Simulation summary

the bond scission of adsorbed CH2NC that gives CHNC* and H* on cobalt (0001) was studied in RPBE//rev-vdW-DF2 (remark: not checked against measurements), where its ΔE_rxn (species adsorbed separately) equals 0.32 eV. inward diffusion of O at the Al-terminated Al3Ti(110) surface (the most weakly bound atom of an adsorbed layer of 10.0 O atoms/nm² (7 per cell), with the others left on the surface, from its most stable site on the surface to that up to 2.15 Å deep) was studied in BEEF-vdW + harmonic transition-state theory on rescaled rev-vdW-DF2 geometries and vibrations (remark: not checked against measurements; the layer reconstructs the surface, and other reconstructions may be lower; metastable, as a structure with one of the layer's atoms under the surface lies lower; rough, as the saddle is mainly a motion of other atoms), where its lg(k/s⁻¹) at 200 °C equals 3.6, its lg(k/s⁻¹) at 300 °C equals 5.3 and its lg(k/s⁻¹) at 400 °C equals 6.4. Within RPBE-D3//r2SCAN+rVV10, trifluoroacetylacetone (enol) adsorbed on Si(100)-(2×1), with one OH and one H on each dimer, and every OH on the same side of the row (coverage 0.85 per nm², reacted: 1 of its O on 1 Si, 1 of its C on 1 Si, inserted into a surface bond, and in the surface 1 Si-Si bond opened) (remark: not checked against measurements; other products may be lower) is found to have an adsorption energy of the reacted state relative to the gas-phase molecule (negative if exothermic) of -0.65 eV. Within r2SCAN with semicore states, a Zn atom (bonded to 4 O at 1.85 to 2.06 Å) in a-InZnO (In:Zn = 1:3) (defect-free, quenched sample 4) (remark: such values missed their lab check; a learned potential made the glass) is found to have a nuclear quadrupole coupling constant C_Q of ⁶⁷Zn of -32.9 MHz. the bond-breaking step NH3* → NH2* + H* on oxygen-precovered molybdenum (110), 10.7 O nm⁻² (1.12 nm² cell) was studied in rev-vdW-DF2 (remark: not checked against measurements; the layer rearranges into a lower form than its reference; the layer has a lower arrangement that the search missed), where its ΔE_rxn (species adsorbed separately) equals -0.29 eV. The removal of one surface atom as AsCl3(g) on Cl/GaAs(110) with 17.7 Cl atoms nm⁻² adsorbed on the originally clean surface (1.35 nm² cell) was studied in r2SCAN+rVV10 (remark: not checked against measurements; a rebuilt layer, which a real surface needn't reach; an upper bound), where its ΔE_removal at the most favorable site found, with any ligands drawn from the surface equals 0.56 eV. Within PBE0-D3(BJ)//ωB97X-D3(BJ), the gas-phase protolysis WF6 + HCl → WClF5 + HF (remark: the same calculation in ωB97M-V missed its lab check on activation energies; part of the path wasn't followed, so the barrier may be higher) is found to have an activation enthalpy ΔH‡ at 298 K for the singlet pathway from isolated reactants of 98.3 kJ mol⁻¹. Within DD-PBE0 on r2SCAN geometries, a single La impurity in organosilicate low-k glass (SiCOH) with one methyl group for each three Si (mean over cells' lowest sites) (remark: not checked against measurements; the glass is a bond-switching model) is found to have a charge-state transition level (+2/+1) referenced to the VBM of 4.38 eV and a charge-state transition level (+1/0) referenced to the VBM of 7.70 eV. the vapor-phase ligand metathesis of MoF6 with AlH3 giving MoHF5 and AlH2F was studied in ωB97X-D3(BJ), where its entropy change at 298 K and 1 bar from the separated reactants to the singlet activated complex of step 2 of 2 equals -137.9 J/(mol K) and its zero-point vibrational energy (ZPVE) of the transition state relative to the separated reactants for singlet step 2 of 2 equals 14.5 kJ mol⁻¹. Within r2SCAN+rVV10, a surface Ru atom (bonded to 3 H and 9 Ru, and to Si of the adsorbate; 0.3 Å above the adsorbate-free surface's top heavy atom) beside reacted SiI4 (split into I3Si (on Ru) and I (on Ru)) on H/Ru(0001) (1 ML, fcc hollow) (coverage 0.99 per nm²) (remark: other products may be lower) is found to have a minimum Ru–H bond length of 1.75 Å, a distance from Ru to its farthest bonded H neighbor of 1.77 Å, a shortest Ru–Ru bond length of 2.69 Å, a longest Ru–Ru bond length of 2.88 Å and a Ru(surface)-Si(adsorbate) bond distance of 2.41 Å. the gas-phase reaction BCl2(OSiMe3) → BCl2 + OSiMe3 was studied in a collision-limit estimate on ωB97M-V//PBE0-D3(BJ) (remark: not checked against measurements), where its upper bound on log10(k∞/s⁻¹) at 200 °C equals -50.5, its upper bound on log10(k∞/s⁻¹) at 300 °C equals -38.2 and its upper bound on log10(k∞/s⁻¹) at 400 °C equals -29.6. C atom adsorbed on Rh(111) at an I precoverage of 6.0 nm⁻² (1.01 nm² cell) was studied in r2SCAN+rVV10//rev-vdW-DF2 (remark: the same calculation in rev-vdW-DF2 missed its lab check on clean surfaces; the slab's lower magnetic state isn't used), where its formation energy relative to CH4(g) and H2(g) equals 2.20 eV and its adsorption energy relative to that on the clean surface (positive = destabilized) equals 0.80 eV.